Task: estimate the DFT-r2SCAN result for zirconium cobalt silicide (Zr4CoSi) [I422].
Answer: total magnetic moment per atom 0.00 μB/atom

Task: estimate the DFT-r2SCAN result for rubidium lithium zinc fluoride (Rb3Li2ZnF9) [P-3m1].
Answer: Drude plasma energy ħΩ_p 0.61 eV, root mean square (RMS) electron velocity on the Fermi surface 0.64 ×10⁵ m/s, product of resistivity and mean free path 93.4 ×10⁻¹⁶ Ω m², minimum plasma energy ħω_p 0.52 eV, largest intraband plasma frequency 0.65 eV and ρλ along the most favorable axis 82.1 ×10⁻¹⁶ Ω m²

Q: What does r2SCAN+rVV10 give for Ag2AuGeTe4 [I-42m]?
A: The g(EF) is 0.48 per eV per atom.

Q: What does DFT-r2SCAN give for Na6PoO5 [I4mm]?
A: The atomic volume is 14.2 A^3/atom.

Task: estimate the DFT-r2SCAN result for IrAsSe [Pca2_1].
Answer: theoretical direct band gap 2.11 eV and theoretical fundamental gap including spin–orbit effects 1.39 eV

Task: estimate the r2SCAN+rVV10 result for Pa2GeS6 [Pnnm].
Answer: atomic volume 25.4 A^3/atom

Task: estimate the r2SCAN+U result for lithium iron oxide (Li2FeO3) [C2].
Answer: conduction-band effective mass 9.20 m_0

Task: estimate the DFT-r2SCAN result for ordered Ba0.5Ca0.5Al2 [P-3m1].
Answer: shear modulus 33.7 GPa, Young's modulus E 82.5 GPa, negative ratio of transverse to axial strain 0.22, D_calc 3.35 g/cm3, B 49.3 GPa and universal elastic anisotropy (AU) 0.17

Q: What does DFT-r2SCAN give for Nd4GeO8 [Pnma]?
A: The mean atoms-in-molecules (AIM) basin volume for Nd is 16.8 Å3, the mean atoms-in-molecules (AIM) basin volume for Ge is 8.2 Å3 and the mean atoms-in-molecules (AIM) basin volume for O is 14.9 Å3.

Task: estimate the DFT-r2SCAN result for BaCmSi4N7 [P6_3mc].
Answer: total moment μ_tot 0.00 μB per formula unit

Task: estimate the r2SCAN+rVV10 result for As3SI7 [Cm].
Answer: Vzz at the S nucleus -10.2 ×10²¹ V/m², electric field gradient asymmetry η at the sulfur nucleus 0.66, S NQCC (absolute value) 17.1 MHz and highest pure quadrupole resonance frequency of sulfur 9.14 MHz

Q: What does DFT-r2SCAN give for La7Co2Ga2 intermetallic [Cmmm]?
A: The ε2 at 3 eV excluding the intraband (Drude) term is 13 and the ε2 at 5 eV excluding the intraband (Drude) term is 6.3.

Q: What does DFT-r2SCAN give for AgZrO(AsO4) [C2/c]?
A: The hole effective mass at 8° from [101] is 6.1 m_0, the hole effective mass at 12° from [10−1] is 8.6 m_0 and the hole eff. mass (b direction) is 37 m_0.

Task: estimate the r2SCAN+U+rVV10 result for Mn2BrCl4 [Fdd2].
Answer: mean atoms-in-molecules (AIM) basin volume for Mn 11.3 Å3, mean atoms-in-molecules (AIM) basin volume for Br 32.3 Å3 and mean atoms-in-molecules (AIM) basin volume for Cl 28.3 Å3

Task: estimate the DFT-r2SCAN result for Pt2Cu2Ge [R-3m] (remark: metallic, and in good metals electrons carry most of the heat).
Answer: ratio of bulk modulus to shear modulus 3.49, longitudinal wave velocity 4.33 km s⁻¹, transverse speed of sound 1.97 km s⁻¹, average speed of sound 2.22 km s⁻¹, characteristic Debye temperature Θ 276 K and amorphous limit of the lattice thermal conductivity 0.80 W m⁻¹ K⁻¹

Q: What does DFT-HSE06 give for C8H16Cl2O2Pt [C2/c]?
A: The theoretical direct band gap is 4.36 eV, the theoretical fundamental gap including spin–orbit effects is 4.11 eV and the theoretical Eg^dir (with SOC) is 4.14 eV.